Calculated properties

formula & symmetry & system & functional & remark & result \\
\hline
intermetallic Fe3Co2Ni & P4/mmm, tetragonal & point defect Au_Ni, 1 of 4 replaced & revTPSS & doubtful: it includes the strain energy of another functional's geometry & substitution energy E_sub 0.86 eV \\
InGaP2 (indium gallium phosphide) & Pmn2_1, orthorhombic & (100) face, film 6.0 angstroms in thickness & LDA & doubtful: it includes the strain energy of another functional's geometry & surface formation energy 0.80 J/m^2 \\
Hf3VN4 (hafnium vanadium nitride) & C2/m, monoclinic & - & r2SCAN & - & average volume per atom 10.8 Å3/atom \\
intermetallic SrAu2 & P6/mmm, hexagonal & (11-20) face, film 4.8 angstroms in thickness & r2SCAN+rVV10 & - & workfunction 4.39 eV \\
fcc Co & - & (111) face, film 8.0 angstroms in thickness & WC & - & magnetization M 1.66 μB per atom \\
MoSTe & Cm, monoclinic & neutral point defect H_i, calculated in a cell of 27 atoms & rVV10 & - & max. displacement of host atoms 0.058 Å \\
Mo2SSe2Te & P-3m1, trigonal & - & PBE+D3(BJ) & - & cell parameter a 3.296 Å; c-axis length 25.66 Å \\
HfZrO4 (hafnium zirconium oxide) & Pc, monoclinic & (010) face, film 15.1 angstroms in thickness & HSE06@PBE & - & valence band maximum below the vacuum level 8.23 eV \\
MgHgTe2 (magnesium mercury telluride) & R3m, rhombohedral & (11-20) face, film 4.6 angstroms in thickness & revTPSS & - & valence band maximum below the vacuum level 5.53 eV \\
Ta2NbC3 (tantalum niobium carbide) & P-3m1, trigonal & - & PBEsol & - & cell parameter a 3.143 Å; c-axis length 7.691 Å \\
HfTiGe2Te8 & - & two-dimensional (2D) nanosheet & PBEsol0 & - & calculated bandgap 1.74 eV \\
ScGaGeSiO7 & P1, triclinic & - & PBEsol & - & average electronic part of the relative permittivity 3.739; mean long-wavelength refractive index 1.933 \\